Calculated properties

- W_Cu substitutional defect at the coincidence interface of θ-CuAl2(001) terminated by Al and two graphene layers, one solute atom per 1.08 nm², matched at 3:20 surface cells, rotated by 15°, graphene strained by 3.5% and -0.4%: rev-vdW-DF2 (remark: not checked against measurements; an idealized interface, with no sites tried inside the graphene) segregation energy from a substitutional site in bulk CuAl2 (negative if bound) (most stable site) -0.05 eV
- Co substituted on the Cu sublattice at the Al-terminated θ-CuAl2(001) ‖ O-terminated α-quartz SiO2(0001) coincidence interface, substituting for Cu 2.3 Å from the interface plane, one solute atom per 1.08 nm², matched at 3:5 surface cells, rotated by 15°, SiO2 strained by 3.5% and -0.4%: r²SCAN (remark: not checked against measurements; an idealized interface, with no sites tried inside the SiO2; the partner has distorted) segregation energy from a substitutional site in bulk CuAl2 (negative if bound) -0.07 eV
- substitutional S at an Al site of the coincidence interface joining Al-terminated θ-phase CuAl2(001) to Ta-terminated WC-structured TaN(0001), one solute atom per 1.08 nm², matched at 3:15 surface cells, rotated by 15°, TaN strained by 0.1% and -3.7%: GGA-PBEsol (remark: not checked against measurements; an idealized interface, with no sites tried inside the TaN) segregation energy from a substitutional site in bulk CuAl2 (negative if bound) (most stable site) -1.01 eV
- In substituting for Cu at the (211) twin boundary in θ-CuAl2, substituting for Cu 0.7 Å from the boundary plane, one solute atom per 0.74 nm²: r²SCAN (remark: not checked against measurements; a lower, rearranged form isn't counted) segregation energy from a substitutional site in bulk CuAl2 (negative if bound) -0.41 eV